substitutional Ta on one Si site 1.5 Å below the Si-terminated IrSi(011) surface, axes b < a < c
functional: RPBE on rescaled rev-vdW-DF2 geometries
remark: the same calculation in rev-vdW-DF2 missed its lab check on pure metals; a whole plane shifted sideways, so it may depend on the slab's size; reference state: a whole plane shifted sideways, so it may depend on the slab's size
segregation energy (from the like site 4.5 Å deep, negative if this site is favored): 0.09 eV